DFT results

1. LiF surface with (100) orientation, reaction Li* + F* + H2O(g) → Li vacancy + Li(OH)(g) + HF(g) at a top Li atom (originally bonded to 5 F), periodic surface cell, 1.18 nm² in area: rev-vdW-DF2//r²SCAN+rVV10 (remark: r2SCAN+rVV10 missed its lab check on which materials etch) energy change of the overall reaction per etched atom 4.54 eV